Computed values

| compound | space group | system | method | remark | result |
|---|---|---|---|---|---|
| wurtzite AlN with Lu on 33.3% of the cation sites | - | (0001) film at -2% biaxial strain, one quasi-random Al32Lu16N48 cell, lowest unconstrained path found for polarization reversal in 48 formula units | HSE06 on r2SCAN+rVV10 geometries | - | calculated Eg (at the transition state) 4.0 eV |
| T-phase (P4mm) PbTiO3 (001) layer between two grounded Pt (001) contacts | - | 21 cation planes thick, ending in TiO2, fcc Pt strained to fit the film, abrupt single-domain model | HSE06 band edges on the r2SCAN+rVV10 line-up | this method missed its lab check | conduction-band offset from the electrode Fermi level (P away from the interface) 1.36 eV; EC − EF at the interface that the polarisation points towards 0.90 eV; hole injection barrier at the electrode from which the polarization points away 1.57 eV; hole injection barrier at the electrode to which the polarization points 2.03 eV |
| HF-induced Si-Cl cleavage in SiH(SiH3)2-Cl (halogen-etched Si cluster model, aqueous) | - | 3 extra explicit H2O, [etchant] = 1 M, associative pathway | LC-ωPBE-D3(BJ)/SMD//B3LYP-D4 | this method missed its lab check | free energy of activation ΔG_act (25 °C, max. rise from reactants or any prior minimum) 34.4 kJ/mol; decadic logarithm of the Eyring–Polanyi rate per bond in s⁻¹ at 25 °C with etchant at 1 mol dm⁻³ 6.8 |
| low-density non-crystalline InGaZnO4 (mass density 5.24 g/cm³) | - | O atom (bonded to 1 In, 2 Ga and 1 Zn; 3.29 Å from the defect) at interstitial H (charge +1; as a hydroxyl; nearest metals In at 2.6 Å, Zn at 2.6 Å, Ga at 2.7 Å, In at 2.8 Å and Zn at 2.8 Å) | r²SCAN | such values missed their lab check; a learned potential made the glass | ¹⁷O QCC (C_Q) 4.91 MHz; asymmetry parameter η of the electric field gradient tensor 0.23 |
| (101) facet of SiO2 (α-cristobalite) terminated by NH2 at an areal density of 4.9 nm⁻² | - | gain peak (mostly the bend of NH bonded to Hf and Si) in the infrared difference spectrum (after less before, reacting groups only, field normal to the surface, 20 cm-1 line width) of the step N-H* + HfCl4 → N-HfCl3* + HCl, cell covering 1.6 square nanometres | r2SCAN+rVV10 | not checked against measurements; one of several forms of this termination; the product may have lower forms | increase in IIR per cell, reported as one line of the same peak amplitude 96 km/mol |
| bare TiN(100) | - | reaction [C6H5S]* + Ru(EtCp)2 → EtCp* + [C6H5S]Ru(EtCp) (Ru(EtCp)2 = bis(ethylcyclopentadienyl)ruthenium) at a full inhibitor layer of benzenethiol (bound by PhSH → C6H5S* + ½ H2; 2.8 per nm²), 1.78 nm² cell | r2SCAN+rVV10 | not checked against measurements | reaction energy from the separated reactants to the separated products 2.66 eV |
| Nb12O29 | C2/m | - | r2SCAN+rVV10//rev-vdW-DF2 | not checked against measurements; has imaginary modes; open d shells are described poorly without a U | ΔHf(298 K) from Nb(s) and O2(g, 1 bar), harmonic approximation -2.893 eV/atom |
| antipolar orthorhombic (Pbca) ZrO2 with Gd on 6.25% of the cation sites and compensating vacancies on 1.56% of the O sites | - | clamped to the polar phase's (001) plane at +2% biaxial strain, in its own lowest orientation, one quasi-random Zr30Gd2O63 cell | HSE06 on r2SCAN+rVV10 geometries | not checked against measurements | total energy difference with respect to the Pca2_1 ferroelectric film -7.5 meV per formula unit |